DFT results

rhombohedral Al3NiO8Zn2 [R3m] | r2SCAN+U | energy of formation -2.44 eV per atom
tetragonal BaGaKTe5 [I4/mcm], start: r²SCAN | GW (G0W0@r2SCAN) | calculated band gap 0.95 eV
orthorhombic ClF3V [Aea2] | r2SCAN+rVV10 | volume 15.9 Å³ per atom
hexagonal HLaSe [P-6m2] | r²SCAN | volume 20.0 Å³ per atom
tetragonal Al8EuMn4 [I4/mmm] | r²SCAN | energy of formation -0.31 eV per atom
tetragonal AuHgI3 [I-42d], treated as non-magnetic | r2SCAN+rVV10 | energy of formation -0.18 eV per atom
CuHg2GaO4 [P2/m] | r²SCAN | net moment 0.00 μB per atom
PtAsS [P213] | r²SCAN | density 9.35 g/cm³ | energy above competing phases 72 meV/atom | cohesive energy 4.28 eV/atom | states at Fermi level 0.54 per eV per atom